Simulation summary

Crystal	Symmetry	Theory	Volume per atom [Å^3/atom]
monoclinic MnCoSi2	P21, #4	DFT-r2SCAN	11.1